First-principles data

compound  symmetry  case  theory  remark  result
tetragonal scandium gallium nitride ScGaN$_2$  P4/mmm, No. 123  biaxially strained by +1% in the (100) plane  DFT-PBE  -  lattice constant c 4.487 Å; density 5.412 g/cm³; mean distance to the nearest neighbour 2.209 Å; shortest distance from N to its first shell of neighbours 2.209 Å; longest distance from N to its first shell of neighbours 2.244 Å; strain normal to the (100) plane -0.448 %
tetragonal tin hafnium oxide SnHfO$_4$  I4$_1$/a, No. 88  -  DFT-PBEsol  doubtful  lattice constant c 10.49 Å; mean distance from the Hf site to its 4 nearest neighbours 2.115 Å